Calculated properties

gas-phase reaction Ir(EtCp)(chd) → Ir(chd) + EtCp, chd: 1,3-cyclohexadiene by optB88-vdW//PBE0-D3(BJ) (remark: not checked against measurements) -> Δ_rH(298 K) 472.2 kJ mol⁻¹
the gas-phase oxidative addition Mo(CH2CHCH2)Cp(CO) + SiH2Cl2 → Mo(CH2CHCH2)(SiH2Cl)CpCl(CO) by ωB97M-V//ωB97X-D3(BJ) (remark: this method missed its lab check on transition metals' reaction enthalpies) -> Δ_rH(298 K) -92.9 kJ mol⁻¹, reaction Gibbs free energy (T = 100 °C, p = 1 bar) -20.1 kJ mol⁻¹, reaction Gibbs free energy (T = 200 °C, p = 1 bar) -0.4 kJ mol⁻¹, reaction Gibbs free energy (T = 300 °C, p = 1 bar) 19.1 kJ mol⁻¹, reaction Gibbs free energy (T = 400 °C, p = 1 bar) 38.4 kJ mol⁻¹
gas-phase reaction Hf(N(CH3)2)3Cp → Hf(N(CH3)2)2Cp + N(CH3)2 by r²SCAN+rVV10//PBE0-D3(BJ) (remark: not checked against measurements) -> Δ_rH(298 K) 350.3 kJ mol⁻¹
gas-phase reaction Rh(acac)(cod) → Rh(cod) + acac, acac: acetylacetonate, cod: 1,5-cyclooctadiene by rev-vdW-DF2//PBE0-D3(BJ) (remark: not checked against measurements) -> Δ_rH(298 K) 423.3 kJ mol⁻¹
gas-phase reaction Sn(iPr)(NMe2)3 + HF → SnF(NMe2)3 + C3H8 by CCSD(T)//PBE0-D3(BJ) (remark: not checked against measurements) -> ΔH_rxn at 298 K -78.3 kJ mol⁻¹
gas-phase insertion MoH2Cp2 + SiCl2 → MoH(SiHCl2)Cp2 by PBE0-D3(BJ)//ωB97X-D3(BJ) (remark: the same calculation in ωB97M-V missed its lab check on transition metals' reaction enthalpies) -> Δ_rH(298 K) -228.5 kJ mol⁻¹
the gas-phase abstraction Ru(C6H6)(chd) + NH2 → Ru(cyclo[CH2CHCHCHCHCH])(C6H6) + NH3, chd: 1,3-cyclohexadiene by PBE0-D3(BJ)//ωB97X-D3(BJ) (remark: the same calculation in ωB97M-V missed its lab check on transition metals' reaction enthalpies) -> Δ_rH(298 K) -87.3 kJ mol⁻¹
gas-phase reaction Al(CH3CH(CH3)O)(CH3)2 + Si(OH)(OSiH3)3 → Al(CH3)2(OH) + Si(OSiH3)3(OCH(CH3)2), second reactant: a molecular model of a lone silanol; surface modeled: silica by ωB97M-V//ωB97X-D3(BJ) (remark: not checked against measurements) -> Δ_rH(298 K) -9.0 kJ mol⁻¹, reaction Gibbs free energy (T = 100 °C, p = 1 bar) 0.2 kJ mol⁻¹, reaction Gibbs free energy (T = 200 °C, p = 1 bar) 2.4 kJ mol⁻¹, reaction Gibbs free energy (T = 300 °C, p = 1 bar) 4.6 kJ mol⁻¹, reaction Gibbs free energy (T = 400 °C, p = 1 bar) 6.8 kJ mol⁻¹
gas-phase oxidative addition WCp2 + CH3OH → WH(CH3O)Cp2 by r²SCAN-D4//ωB97X-D3(BJ) (remark: the same calculation in ωB97M-V missed its lab check on transition metals' reaction enthalpies; strong spin-orbit coupling is left out) -> Δ_rH(298 K) -164.3 kJ mol⁻¹
the gas-phase abstraction Ru(PhEt)(chd) + OH → Ru(cyclo[C(CH2CH2)CHCHCHCHCH])(chd) + H2O, PhEt: ethylbenzene, chd: 1,3-cyclohexadiene by PBE0-D3(BJ)//ωB97X-D3(BJ) (remark: the same calculation in ωB97M-V missed its lab check on transition metals' reaction enthalpies) -> Δ_rH(298 K) -69.9 kJ mol⁻¹
gas-phase reaction VH4 + H2O → VH3(OH) + H2 by ωB97M-V//PBE0-D3(BJ) (remark: not checked against measurements) -> ΔH_rxn at 298 K -173.2 kJ mol⁻¹, free energy change ΔG for the reaction at 298 K, 1 bar -170 kJ mol⁻¹, free energy change ΔG for the reaction at 500 K, 1 bar -169 kJ mol⁻¹, free energy change ΔG for the reaction at 700 K, 1 bar -168 kJ mol⁻¹
gas-phase reaction Ti(NEt2)4 + SiH4 → TiH(NEt2)3 + SiH3(NEt2) by PBE0-D3(BJ) (remark: not checked against measurements) -> ΔH_rxn at 298 K 48.7 kJ mol⁻¹, entropy of reaction at 298 K and 1 bar 51 J/(mol K)
gas-phase addition of SiH₂Cl₂ to RuO₄ to form RuO₃(SiH₂ClO)Cl by PW6B95-D3(BJ)//ωB97X-D3(BJ) (remark: not checked against measurements; a species has a lower, rearranged form) -> Δ_rH(298 K) 85.4 kJ mol⁻¹
gas-phase reaction AlH3(NEtMe2) → AlH(NEtMe2) + H2 by ωB97M-V//PBE0-D3(BJ) (remark: not checked against measurements) -> ΔH_rxn at 298 K 182.4 kJ mol⁻¹, free energy change ΔG for the reaction at 298 K, 1 bar 145 kJ mol⁻¹, free energy change ΔG for the reaction at 500 K, 1 bar 119 kJ mol⁻¹, free energy change ΔG for the reaction at 700 K, 1 bar 93 kJ mol⁻¹
gas-phase ligand exchange Rh(C2H4)2(acac) + AlH3 → RhH(C2H4)2 + AlH2(acac), acac: acetylacetonate by r²SCAN-D4//ωB97X-D3(BJ) (remark: not checked against measurements) -> Δ_rH(298 K) -125.9 kJ mol⁻¹
gas-phase reaction WOF4 + SiH4 → W(O)HF3 + SiH3F by CCSD(T)//PBE0-D3(BJ) (remark: not checked against measurements) -> ΔH_rxn at 298 K 8.6 kJ mol⁻¹
gas-phase reaction Co(MeCp)(CO)2 + H2 → CoH(CO)2 + MeCpH by ωB97M(2)//PBE0-D3(BJ) (remark: not checked against measurements; far from the other functionals; a ground state's spin is unsure) -> ΔH_rxn at 298 K 414.1 kJ mol⁻¹
gas-phase metathesis WOCl₄ + SiH₃N(CH₃)₂ → WO(N(CH₃)₂)Cl₃ + SiH₃Cl by r²SCAN-D4//ωB97X-D3(BJ) (remark: not checked against measurements) -> Δ_rH(298 K) -64.5 kJ mol⁻¹
gas-phase reaction AsH2I → AsH + HI by CCSD(T)//PBE0-D3(BJ) (remark: not checked against measurements) -> ΔH_rxn at 298 K 190.6 kJ mol⁻¹
gas-phase reaction V(tBu)4 → VH(tBu)3 + Me2C=CH2 by r²SCAN-D4//PBE0-D3(BJ) (remark: not checked against measurements) -> ΔH_rxn at 298 K 77.4 kJ mol⁻¹
the gas-phase ligand exchange Rh(acac)(cod) + SiH2Cl2 → Rh(cod)Cl + SiH2ClOC(CH3)(CHC(CH3)(O)), acac: acetylacetonate, cod: 1,5-cyclooctadiene by PBE0-D3(BJ)//ωB97X-D3(BJ) (remark: not checked against measurements) -> Δ_rH(298 K) 60.8 kJ mol⁻¹
gas-phase insertion reaction of SiH₂ with ScBr₃ giving Sc(SiH₂Br)Br₂ by ωB97M-V//ωB97X-D3(BJ) (remark: this method missed its lab check on transition metals' reaction enthalpies; the bond is only partly broken in the product) -> Δ_rH(298 K) -165.4 kJ mol⁻¹, reaction Gibbs free energy (T = 100 °C, p = 1 bar) -109.8 kJ mol⁻¹, reaction Gibbs free energy (T = 200 °C, p = 1 bar) -94.5 kJ mol⁻¹, reaction Gibbs free energy (T = 300 °C, p = 1 bar) -79.5 kJ mol⁻¹, reaction Gibbs free energy (T = 400 °C, p = 1 bar) -64.5 kJ mol⁻¹
the gas-phase reaction BiH2(OiPr) → BiH2(OH) + propene by ωB97M(2)//PBE0-D3(BJ) (remark: not checked against measurements) -> ΔH_rxn at 298 K 67.8 kJ mol⁻¹
gas-phase reaction MoHI2 → MoI + HI by ωB97M(2)//PBE0-D3(BJ) (remark: not checked against measurements) -> ΔH_rxn at 298 K 195.9 kJ mol⁻¹